Simulation summary

Task: estimate the r2SCAN meta-GGA result for Ba$_3$Rh$_4$Sn$_4$ (I$\bar{4}$3m).
Answer: number of electrons in occupied 5p states per Sn atom 3.1 and occupied Sn 5p band centre relative to E$_F$ -2.37 eV

Q: What does r2SCAN meta-GGA give for CaCuV2O7 (P2/c)?
A: The elastic stiffness C46 is 0.8 GPa.